Formula & Symmetry & System & Functional & Remark & Result \\
\hline
ordered AgIn$_{0.5}$Ga$_{0.5}$Te$_2$ & I$\bar{4}$ & temperature: 300 & Boltzmann equation in PET-OMAD, on a structure that the potential relaxed and DFT didn't & - & mean lattice thermal conductivity at 300 K by the Boltzmann equation in a learned potential 1.89 W/(m K); lattice thermal conductivity in its best direction at 300 K by the Boltzmann equation in a learned potential 1.95 W/(m K); lattice thermal conductivity in its worst direction at 300 K by the Boltzmann equation in a learned potential 1.78 W/(m K); ratio of the best direction's lattice thermal conductivity to the worst's at 300 K by the Boltzmann equation in a learned potential 1.09; mean lattice thermal conductivity with one isotope of each element at 300 K by the Boltzmann equation in a learned potential 1.90 W/(m K); mean width of the phonons, as a share of their frequency, at 300 K by the Boltzmann equation in a learned potential 3.78 % \\
YScSe3 & Pnma & temperature: 300 & Boltzmann equation in PET-MAD, on a structure that the potential relaxed and DFT didn't & - & mean lattice thermal conductivity at 300 K by the Boltzmann equation in a learned potential 1.69 W/(m K); lattice thermal conductivity in its best direction at 300 K by the Boltzmann equation in a learned potential 1.77 W/(m K); lattice thermal conductivity in its worst direction at 300 K by the Boltzmann equation in a learned potential 1.63 W/(m K); ratio of the best direction's lattice thermal conductivity to the worst's at 300 K by the Boltzmann equation in a learned potential 1.09; mean lattice thermal conductivity with one isotope of each element at 300 K by the Boltzmann equation in a learned potential 1.70 W/(m K); mean width of the phonons, as a share of their frequency, at 300 K by the Boltzmann equation in a learned potential 2.52 % \\
MoInO$_3$ & P$\bar{1}$ & temperature: 300 & Boltzmann equation in PET-OMat, on a structure that the potential relaxed and DFT didn't & without scattering by spins & mean lattice thermal conductivity at 300 K by the Boltzmann equation in a learned potential 2.63 W/(m K); lattice thermal conductivity in its best direction at 300 K by the Boltzmann equation in a learned potential 3.23 W/(m K); lattice thermal conductivity in its worst direction at 300 K by the Boltzmann equation in a learned potential 1.73 W/(m K); ratio of the best direction's lattice thermal conductivity to the worst's at 300 K by the Boltzmann equation in a learned potential 1.86; mean lattice thermal conductivity with one isotope of each element at 300 K by the Boltzmann equation in a learned potential 2.64 W/(m K); lattice thermal conductivity along a at 300 K by the Boltzmann equation in a learned potential 2.65 W/(m K) \\
InLa$_3$Se$_6$ & Cmc2$_1$ & temperature: 300 & Boltzmann equation in PET-MAD, on a structure that the potential relaxed and DFT didn't & - & mean lattice thermal conductivity at 300 K by the Boltzmann equation in a learned potential 1.65 W/(m K); lattice thermal conductivity in its best direction at 300 K by the Boltzmann equation in a learned potential 1.85 W/(m K); lattice thermal conductivity in its worst direction at 300 K by the Boltzmann equation in a learned potential 1.38 W/(m K); ratio of the best direction's lattice thermal conductivity to the worst's at 300 K by the Boltzmann equation in a learned potential 1.34; mean lattice thermal conductivity with one isotope of each element at 300 K by the Boltzmann equation in a learned potential 1.66 W/(m K); mean width of the phonons, as a share of their frequency, at 300 K by the Boltzmann equation in a learned potential 1.66 % \\
V$_2$Cu$_3$O$_8$ & P$\bar{1}$ & temperature: 300 & Boltzmann equation in PET-OMat, on a structure that the potential relaxed and DFT didn't & - & mean lattice thermal conductivity at 300 K by the Boltzmann equation in a learned potential 4.94 W/(m K); mean lattice thermal conductivity with one isotope of each element at 300 K by the Boltzmann equation in a learned potential 4.96 W/(m K); mean width of the phonons, as a share of their frequency, at 300 K by the Boltzmann equation in a learned potential 2.40 %; share of the lattice thermal conductivity that is tunnelling between modes at 300 K by the Boltzmann equation in a learned potential 7.00 %; share of the heat-carrying phonons' scattering that is by four-phonon collisions at 300 K by the Boltzmann equation in a learned potential 9.0 %; free path beyond which half of the heat is carried at 300 K by the Boltzmann equation in a learned potential 23.8 nm \\
CdGa4As4Se & R3m & temperature: 300 & Boltzmann equation in PET-MAD, on a structure that the potential relaxed and DFT didn't & - & mean lattice thermal conductivity at 300 K by the Boltzmann equation in a learned potential 11.22 W/(m K); lattice thermal conductivity in its best direction at 300 K by the Boltzmann equation in a learned potential 13.94 W/(m K); lattice thermal conductivity in its worst direction at 300 K by the Boltzmann equation in a learned potential 5.77 W/(m K); ratio of the best direction's lattice thermal conductivity to the worst's at 300 K by the Boltzmann equation in a learned potential 2.41; mean lattice thermal conductivity with one isotope of each element at 300 K by the Boltzmann equation in a learned potential 11.46 W/(m K); mean width of the phonons, as a share of their frequency, at 300 K by the Boltzmann equation in a learned potential 0.84 % \\
Ca2Ti3O8 & C2/m & temperature: 300 & Boltzmann equation in PET-MAD, on a structure that the potential relaxed and DFT didn't & - & mean lattice thermal conductivity at 300 K by the Boltzmann equation in a learned potential 3.47 W/(m K); lattice thermal conductivity in its best direction at 300 K by the Boltzmann equation in a learned potential 3.93 W/(m K); lattice thermal conductivity in its worst direction at 300 K by the Boltzmann equation in a learned potential 2.74 W/(m K); ratio of the best direction's lattice thermal conductivity to the worst's at 300 K by the Boltzmann equation in a learned potential 1.43; mean lattice thermal conductivity with one isotope of each element at 300 K by the Boltzmann equation in a learned potential 3.48 W/(m K); mean width of the phonons, as a share of their frequency, at 300 K by the Boltzmann equation in a learned potential 6.28 % \\
α-Zn$_3$P$_2$O$_8$ & - & temperature: 300 & Boltzmann equation in PET-MAD, on a structure that the potential relaxed and DFT didn't & - & mean lattice thermal conductivity at 300 K by the Boltzmann equation in a learned potential 2.01 W/(m K); lattice thermal conductivity in its best direction at 300 K by the Boltzmann equation in a learned potential 2.28 W/(m K); lattice thermal conductivity in its worst direction at 300 K by the Boltzmann equation in a learned potential 1.56 W/(m K); ratio of the best direction's lattice thermal conductivity to the worst's at 300 K by the Boltzmann equation in a learned potential 1.46; mean lattice thermal conductivity with one isotope of each element at 300 K by the Boltzmann equation in a learned potential 2.02 W/(m K); mean width of the phonons, as a share of their frequency, at 300 K by the Boltzmann equation in a learned potential 3.41 % \\
Ga2Ge4O10(O2) & P-1 & temperature: 300, grain: 20 & Boltzmann equation in PET-OMAD, on a structure that the potential relaxed and DFT didn't & - & mean lattice thermal conductivity at 300 K by the Boltzmann equation in a learned potential 3.63 W/(m K); lattice thermal conductivity in its best direction at 300 K by the Boltzmann equation in a learned potential 6.24 W/(m K); mean lattice thermal conductivity with one isotope of each element at 300 K by the Boltzmann equation in a learned potential 3.65 W/(m K); mean width of the phonons, as a share of their frequency, at 300 K by the Boltzmann equation in a learned potential 4.66 %; share of the lattice thermal conductivity that is tunnelling between modes at 300 K by the Boltzmann equation in a learned potential 11.21 %; share of the heat-carrying phonons' scattering that is by four-phonon collisions at 300 K by the Boltzmann equation in a learned potential 16.4 % \\
Ca$_3$B$_2$O$_6$ & Pnnm & temperature: 300 & Boltzmann equation in PET-MAD, on a structure that the potential relaxed and DFT didn't & - & mean lattice thermal conductivity at 300 K by the Boltzmann equation in a learned potential 6.96 W/(m K); lattice thermal conductivity in its best direction at 300 K by the Boltzmann equation in a learned potential 7.95 W/(m K); lattice thermal conductivity in its worst direction at 300 K by the Boltzmann equation in a learned potential 5.77 W/(m K); ratio of the best direction's lattice thermal conductivity to the worst's at 300 K by the Boltzmann equation in a learned potential 1.38; mean lattice thermal conductivity with one isotope of each element at 300 K by the Boltzmann equation in a learned potential 7.14 W/(m K); mean width of the phonons, as a share of their frequency, at 300 K by the Boltzmann equation in a learned potential 1.27 % \\
Cs2GeTe4 & Pnma & temperature: 300 & Boltzmann equation in PET-MAD, on a structure that the potential relaxed and DFT didn't & - & mean lattice thermal conductivity at 300 K by the Boltzmann equation in a learned potential 0.338 W/(m K); lattice thermal conductivity in its best direction at 300 K by the Boltzmann equation in a learned potential 0.47 W/(m K); lattice thermal conductivity in its worst direction at 300 K by the Boltzmann equation in a learned potential 0.24 W/(m K); ratio of the best direction's lattice thermal conductivity to the worst's at 300 K by the Boltzmann equation in a learned potential 1.99; mean lattice thermal conductivity with one isotope of each element at 300 K by the Boltzmann equation in a learned potential 0.34 W/(m K); mean width of the phonons, as a share of their frequency, at 300 K by the Boltzmann equation in a learned potential 3.64 % \\